Calculated properties

We ran MACE-MPA-0 (machine-learned potential) on Y2CdZrO6 (P21/c) (remark: without LO-TO splitting) and found that its top zone-centre optical mode is 670 cm⁻¹.
When Mo$_{6}$C$_{5}$ (#12) is calculated with MACE-MPA-0 (machine-learned potential) (remark: without LO-TO splitting), the top zone-centre optical mode is 708 cm⁻¹.
We ran PBEsol on Cu$_{2}$AgNi (#11) (remark: without LO-TO splitting) and found that its top zone-centre optical mode is 287 cm⁻¹.
We ran Stillinger-Weber (force field) on HgCdSTe (#156) (remark: without LO-TO splitting) and found that its top zone-centre optical mode is 347 cm⁻¹.
We ran PBEsol on InScN$_{2}$ (#12) (remark: without LO-TO splitting) and found that its top zone-centre optical mode is 583 cm⁻¹.
We ran MACE-MPA-0+D3(BJ) (machine-learned potential) on BiSbSeTe2 (P21/m) (remark: without LO-TO splitting) and found that its top zone-centre optical mode is 174 cm⁻¹.
When AlInCu$_{2}$O$_{4}$ (#12) is calculated with PBEsol (remark: without LO-TO splitting), the top zone-centre optical mode is 710 cm⁻¹.
When CrTiC$_{2}$ (#166) is calculated with PET-OMat-S (machine-learned potential) (remark: without LO-TO splitting), the top zone-centre optical mode is 692 cm⁻¹.
We ran PET-OMAD-S+D3(BJ) (machine-learned potential) on Ir2SbAsS2 (P21) (remark: without LO-TO splitting) and found that its top zone-centre optical mode is 394 cm⁻¹.
We ran PET-OMat-S (machine-learned potential) on CdPbTe$_{2}$ (#166) (remark: without LO-TO splitting) and found that its top zone-centre optical mode is 107 cm⁻¹.
We ran PET-OMat-S+D3(BJ) (machine-learned potential) on GaIn$_{5}$Se$_{5}$S (#8) (remark: without LO-TO splitting) and found that its top zone-centre optical mode is 284 cm⁻¹.
When SnCdLi$_{2}$Ge$_{2}$ (#160) is calculated with PET-OMAD-S (machine-learned potential) (remark: without LO-TO splitting), the top zone-centre optical mode is 322 cm⁻¹.
We ran MACE-MPA-0 (machine-learned potential) on Nb$_{2}$Ta$_{2}$C$_{3}$ (#160) (remark: without LO-TO splitting) and found that its top zone-centre optical mode is 680 cm⁻¹.
When Cd$_{4}$S$_{2}$SeTe (#8) is calculated with Stillinger-Weber (force field) (remark: without LO-TO splitting), the top zone-centre optical mode is 360 cm⁻¹.
When RuFe2Ni (P4/mmm) is calculated with PBE (remark: without LO-TO splitting), the top zone-centre optical mode is 236 cm⁻¹.
We ran PBE on MoCrCN (#156) (remark: doubtful; without LO-TO splitting) and found that its top zone-centre optical mode is 687 cm⁻¹.
We ran PET-OMat-S+D3(BJ) (machine-learned potential) on ZrHf$_{2}$S$_{6}$ (#12) (remark: without LO-TO splitting) and found that its top zone-centre optical mode is 337 cm⁻¹.
When PdNiGeSi (P21/m) is calculated with PET-OMat-S (machine-learned potential) (remark: without LO-TO splitting), the top zone-centre optical mode is 362 cm⁻¹.
We ran CHGNet 0.3.0 (machine-learned potential) on WIrO4 (Cmmm) (remark: doubtful: it relaxed to a cell whose proportions differ from the given one's by over 8%; without LO-TO splitting) and found that its top zone-centre optical mode is 567 cm⁻¹.
We ran Stillinger-Weber (force field) on Hg$_{5}$Se$_{2}$Te$_{3}$ (#5) (remark: without LO-TO splitting) and found that its top zone-centre optical mode is 206 cm⁻¹.
When PdSeS (#29) is calculated with PBEsol (remark: without LO-TO splitting), the top zone-centre optical mode is 371 cm⁻¹.
We ran MACE-MPA-0 (machine-learned potential) on PdFeSrGe$_{2}$ (#119) (remark: without LO-TO splitting) and found that its top zone-centre optical mode is 214 cm⁻¹.
When NiFe$_{2}$Mn (#123) is calculated with PET-OMat-S (machine-learned potential) (remark: without LO-TO splitting), the top zone-centre optical mode is 258 cm⁻¹.
We ran MACE-MPA-0 (machine-learned potential) on Sn$_{2}$Pb$_{3}$SSe$_{4}$ (#160) (remark: without LO-TO splitting) and found that its top zone-centre optical mode is 211 cm⁻¹.